| Formula | Symmetry | Theory | Contrast of the mask's dense lines [%] | Mask's difference in best focus between two pitches [nm] |
|---|---|---|---|---|
| Mg2Ni2Sn | Immm | Meep, on r2SCAN | 93.3 | 14.1 |
| TaNb2Mo2 | I4/mmm | Meep, on r2SCAN | 90.7 | 13.5 |
| Lu2Ni12As7 | P-6 | Meep, on r2SCAN | 97.4 | 5.9 |
| L12 HoAl3 | - | Meep, on r2SCAN | 91.7 | 14.3 |
| Pr3Hg8 | R-3m | Meep, on r2SCAN | 94.7 | 15.6 |
| Fe2Co3 | I4/mmm | Meep, on r2SCAN | 94.7 | 12.4 |
| Ga4Sb3As | R3m | Meep, on r2SCAN+rVV10 | 91.7 | 14.3 |
| TiVN2 | R-3m | Meep, on r2SCAN | 97.7 | 5.4 |
| DyFe2Ge2 | I4/mmm | Meep, on r2SCAN | 94.2 | 6.7 |
| BaAu3Bi3 | P6_3/m | Meep, on r2SCAN | 94.3 | 10.8 |
| Co5Al3 | Cmmm | Meep, on r2SCAN | 97.1 | 5.9 |
| NaCd | Fd-3m | Meep, on r2SCAN | 98.4 | 24.4 |